Compound; Space group; System; Theory; Result
I1 O4 Pb1 Re1; P3m1; -; r²SCAN+rVV10; "theoretical density 5.65 g/cc; cohesive energy per atom 4.89 eV per atom"
CuIn2; Fm-3m; -; linear response in PBEsol; electron-phonon coupling strength 0.31
Cl1 P1 Zn2; Pna21; -; r²SCAN+rVV10; magnetic moment per atom 0.00 Bohr magnetons per atom
B1 Mg3 N3; P63/mmc; -; r2SCAN; formation energy -1.04 eV per atom
Ba2PtH6; Fm-3m; -; r2SCAN; average volume per atom 14.9 Å^3/atom
SbSeBr; C2/m; no spin; r²SCAN+rVV10; average volume per atom 29.0 Å^3/atom
La6MgGe; Fm-3m; -; PBEsol; magnetic moment per atom 0.00 Bohr magnetons per atom
Br3 K1; Pnnm; -; r²SCAN+rVV10; "dn_avg/dP 78.29 10⁻³ per GPa; max. AOFM for longitudinal acoustic waves 279.1 10⁻¹⁵ s³/kg; maximum n⁷p²/(ρv) for Brillouin scattering 2573.6 10⁻⁹ m² s/kg"
ordered Sr0.75Ca0.25Br2; Pm-3m; -; r²SCAN+rVV10; average volume per atom 32.2 Å^3/atom
Ag1 Al2 Li1; P4/mmm; -; linear response in PBEsol; electron-phonon coupling strength 0.37
Ac1 Br1 Cl2; Cmcm; -; r²SCAN+rVV10; magnetic moment per atom 0.00 Bohr magnetons per atom
Bi1 Sb1 Tl1; P63/mmc; -; r²SCAN+rVV10; average volume per atom 29.9 Å^3/atom